Computed values

Mg5HgSe2Te4 in No. 156 | PET-MAD-S 1.6 (machine-learned potential) | lowest zone-centre optic mode frequency (negative when imaginary): 19.12 cm-1
CrNbC2 in No. 166 | SevenNet-0 (machine-learned potential) | lowest zone-centre optic mode frequency (negative when imaginary): 90.02 cm-1
Ni3SeO6 in No. 146 | PET-OMat-S (machine-learned potential) | lowest zone-centre optic mode frequency (negative when imaginary): 161.9 cm-1
Sn2N2S in No. 71 | DFT (PBEsol) | lowest zone-centre optic mode frequency (negative when imaginary): 33.87 cm-1